DFT results

PdAu₄SnAs₂ (No. 71) by DFT-LDA (remark: doubtful: it includes the strain energy of another functional's geometry) -> Au₅SnAs₂–Pd₅SnAs₂ mixing energy (Immm endmembers as reference) -5.171 meV per atom